{"compound": "Sn on Ga's site with added H near the interface of amorphous SiO2 on β-Ga2O3(-201)", "system": "site 2.6 Å deep in the β-Ga2O3 layer from interface 1", "method": "HSE06", "remark": "one site in one model; not checked against measurements", "binding energy (positive if bound) relative to interstitial H 5.2 Å into the β-Ga2O3 (Fermi level at the VBM of β-Ga2O3) [eV]": -0.40, "binding energy (positive if bound) relative to interstitial H 5.2 Å into the β-Ga2O3 (Fermi level at mid-gap of β-Ga2O3) [eV]": -0.40}